DFT results

Q: What does HSE give for ordered Mg0.5Hg0.25Zn0.25Se in No. 121?
A: The cell volume per atom is 26 Å³/atom.

Task: estimate the r²SCAN result for Ca2ZrPt3Ge4 in No. 115.
Answer: E_f -0.8 eV/atom

Q: What does r²SCAN give for the (11-20) surface of In2Al2AsSb3 in P3m1 (11.0 Å film)?
A: The calculated bandgap energy is 1.2 eV.

Q: What does r²SCAN give for Nb2TiVS2O6 in No. 38?
A: The cell volume per atom is 13 Å³/atom.

Q: What does vdW-DF-cx give for the neutral F vacancy (2-fold site) in BaAg2IrF8 in No. 10 (36 atoms/cell)?
A: The mean density of states in a window of roughly ±0.4 eV centred on E_F is 0.472 states/eV per atom, the spin polarization ratio near the Fermi energy is -29.86 %, the total spin moment per cell is 1.947 Bohr magnetons and the largest local magnetic moment (spin contribution) is 0.576 Bohr magnetons.

Q: What does GGA-PBEsol give for a Sn atom occupying a Ge lattice site (next to 2 Co and 4 Fe) in Fe5CoGe6 in No. 10 (1 out of 12)?
A: The mean density of states in a window of roughly ±0.4 eV centred on E_F is 0.793 states/eV per atom, the spin polarization ratio near the Fermi energy is -48.15 %, the total spin moment per cell is 12.28 Bohr magnetons and the largest local magnetic moment (spin contribution) is 1.491 Bohr magnetons.

Task: estimate the GGA-PBEsol result for the (0 1 0) TiPt surface in No. 62 (t_film = 8.9 Å).
Answer: mean density of states in a window of roughly ±0.2 eV centred on E_F 1.296 states/eV per atom

Task: estimate the HSE12 result for the (11-20) CaZnGe surface in No. 194 (t_film = 4.2 Å).
Answer: calculated bandgap energy 0.4 eV